Task: estimate the r2SCAN+rVV10 result for monoclinic P2SbTe3Y6 (C2/m) (remark: metallic, and in good metals electrons carry most of the heat).
Answer: Pugh's ratio B/G 1.57, speed of longitudinal sound waves 4.88 km/s, transverse elastic wave velocity vt 2.87 km/s, vm 3.18 km/s, Debye temperature 316 K and lower limit of lattice thermal conductivity 0.66 W/m·K

Task: estimate the r2SCAN + spin-orbit coupling result for orthorhombic AuCl3Fr4 (Cmmm).
Answer: energy separation of the spin-split valence bands 0.00 meV, linear spin-splitting coefficient for holes 0.00 eV Å, CB spin splitting 0.00 meV and conduction band spin splitting parameter αc 0.00 eV Å

Q: What does HSE06 hybrid DFT give for tetragonal La2MoO5 (I4/m)?
A: The computed band-gap energy is 1.64 eV.

Q: What does r2SCAN meta-GGA give for Sc3AgN (Imma)?
A: The plasma frequency is 2.49 eV, the square root of the mean-square Fermi velocity is 2.15 ×10⁵ m/s, the ρ0λ product is 20.3 ×10⁻¹⁶ Ω m², the minimum plasma frequency is 2.27 eV, the Drude plasma energy (maximum over directions) is 2.77 eV and the electrical resistivity times electron mean free path (ρ·λ) for transport along the best axis is 15.0 ×10⁻¹⁶ Ω m².

Q: What does r2SCAN meta-GGA give for cubic Fe2GeIr (F-43m)?
A: The relative change in magnetic moment per unit volumetric strain, (dM/M)/(dV/V) is 0.82 and the modulus of hydrostatic compression is 205 GPa.

Task: estimate the r2SCAN meta-GGA result for tetragonal Ba2In4Pt3Rh (P-4m2).
Answer: DOS at EF 0.53 per eV per atom

Q: What does HSE06 hybrid DFT give for trigonal Ac2AsH2I (P-3m1)?
A: The computed band-gap energy is 2.17 eV.

Task: estimate the r2SCAN+rVV10 result for triclinic C14H11IN2S (P-1).
Answer: E_f 0.04 eV per atom